DFT (PBEsol) gives the band of the bend of SiH bonded to three Si (mixed with the bend of H bonded to Ge and Si; 2 modes per cell) at the reacting site after the step GeH3* → GeH* + H2(g) (at two bonded surface atoms (Si-GeH3 and Si-H)) on otherwise hydrogen-terminated Si(110) surface (1.3 nm² cell) (remark: not checked against measurements; the product may have lower forms; rough, from few k-points) a sum of the two in-plane components of the infrared intensity per cell of 540 km/mol.